SevenNet-l3i5 (machine-learned potential) predicts that BeBaPH (P3m1) has an isotropic shear modulus μ (Hill approximation) of 30.67 GPa, an E$_{Hill}$ of 79.98 GPa, an elastic constant C$_{11}$ of 120.6 GPa, an elastic constant C$_{12}$ of 52.13 GPa, an elastic constant C$_{13}$ of 48.66 GPa and an elastic constant C$_{33}$ of 83.33 GPa. vdW-DF2 gives an Au-for-Rh substitution in In$_5$RhCe (P4/mmm) (substitution level 1/4) (remark: doubtful: it includes the strain energy of another functional's geometry) a ΔE$_{sub}$ of 0.7 eV. HSE06 hybrid DFT predicts that a Mn-for-Fe substitution (next to 4 Fe and 4 Si) in Fe$_3$Si (triiron silicide) (Fm$\bar{3}$m) (8.33% Mn substitution) has an electronic density of states near the Fermi level (within about 0.4 eV) of 0.317 states/eV per atom, a spin polarization near the Fermi level of -28.72 %, a net magnetic moment of the simulation cell (spin only) of 34.12 μ_B and a largest atomic spin magnetic moment of 3.735 μ_B. GGA-PBEsol predicts that the neutral Pd vacancy (8-fold site) in Sn$_6$AuPd$_8$ (R$\bar{3}$) (30-site supercell, all Δμ = 0 relative to the elemental phases) has an energy of formation of 1.0 eV. r2SCAN meta-GGA gives GaNbZr (I4/mmm) a formation energy from the elements of -0.5 eV/atom. r2SCAN+SOC predicts that PdRhY$_2$(110) (Fm$\bar{3}$m) (9.7 Å thick) has a vacuum work function of 3.4 eV. GGA-PBEsol gives a (010)-oriented surface of InBi (indium monobismuthide) (Pmmn) (14.1 Å thick) a surface energy σ of 0.5 J m-2. MACE-MPA-0 (machine-learned potential) gives CoMoVTi (F$\bar{4}$3m) an isotropic shear modulus μ (Hill approximation) of 72.97 GPa, an E$_{Hill}$ of 194.5 GPa, an elastic constant C$_{11}$ of 321.3 GPa, an elastic constant C$_{12}$ of 130.3 GPa, an elastic constant C$_{44}$ of 60.89 GPa and a Poisson's ratio (Hill) of 0.333.